[PW91] GeBi₂Te₄, two-dimensional structure, +1% in-plane biaxial strain: EA = 4.34 eV
[rev-vdW-DF2] trigonal Ge₂Sc₂S₅ (P3̄m1), two-dimensional structure, layer count 1: EA = 5.21 eV
[LDA] ReVSeS₃, two-dimensional structure (remark: doubtful): EA = 4.29 eV
[GGA-PBE] rhombohedral Sc₂O₃(0001) slab (R3̄c), 7.1-Å-thick slab: EA = 3.50 eV